Computed values

When a neutral Mn antisite on the Ta site in Mg₄Ta₃MnN₈ (No. 166) (pure-element reservoirs, 32-atom supercell) is calculated with r2SCAN, the defect formation energy is 1.83 eV.
When an Ag atom occupying a Sn lattice site in Ti₂Sn (No. 194) (1/12 substitution) is calculated with r2SCAN+D3(BJ)+SOC, the density of states within about 0.4 eV of the Fermi level is 0.850 states/eV per atom.
We ran r2SCAN+D4+SOC on Ba₈AuAg₃ (No. 166) and found that its density of states within about 0.4 eV of the Fermi level is 1.032 states/eV per atom.
When Mg2TiSn (P4/mmm) is calculated with r2SCAN, the lattice constant a is 4.228 Å and the lattice constant c is 4.416 Å.
We ran HSE06 on LaYO₃(10-11) surface (No. 148) (9.8-Å-thick slab) and found that its surface energy is 1.28 J/m².
When IrNi₂Sb₆(11-20) surface (No. 162) (6.6-Å-thick slab) is calculated with PBEsol+DMFT, the largest lasting moment of a d shell in the paramagnet is 0.042 μB, the largest instantaneous moment of a d shell is 0.958 μB and the mass enhancement of the quasiparticles is 1.065.
When NbMoN (No. 129) is calculated with r2SCAN, the density of states within about 0.4 eV of the Fermi level is 0.301 states/eV per atom.
We ran r2SCAN on hexagonal close-packed Sn(0001) surface (21.3-Å-thick slab) and found that its surface energy is 0.36 J/m². In the lab, Sn (I41/amd) shows a mean surface energy of 0.68 J/m² (polycrystal).
When Ba₂P₇I (No. 11) is calculated with MN15, the computed widest gap near the Fermi level is 4.052 eV and the computed gap between filled and empty levels is 4.052 eV.
We ran r2SCAN on a neutral Zn antisite on the Mg site (site 2 of 2) in Mg₂HgZn₃Te₆ (No. 156) (pure-element reservoirs, 36-atom supercell) and found that its defect formation energy is 0.96 eV.
We ran r2SCAN on Ti₄CN₃ (No. 13) and found that its energy of formation is -1.76 eV per atom.
When KHgTlTe(110) surface (No. 216) (11.3-Å-thick slab) is calculated with LAK (remark: doubtful: the cells may differ in a second way, such as a distortion that only some of them made, so their differences needn't come from the stated change), the electron affinity is 2.44 eV.
We ran PBEsol on Ca₂MgPt₄Al₃ (No. 115) and found that its density of states within about 0.4 eV of the Fermi level is 0.420 states/eV per atom.
We ran r2SCAN on ordered FrAg₂CuTe₁.₅S₀.₅ (No. 8) and found that its energy of formation is -0.43 eV per atom.
We ran r2SCAN on CoCu₂Al₄(11-20) surface (No. 166) (4.1-Å-thick slab) (remark: doubtful) and found that its density of states within about 0.2 eV of the Fermi level is 0.411 states/eV per atom.
When a neutral Na vacancy in NaAlSi (P4/nmm) (24-atom cell, from the pure elements) is calculated with SCAN (remark: doubtful: it includes the strain energy of another functional's geometry), the defect formation energy is 1.17 eV.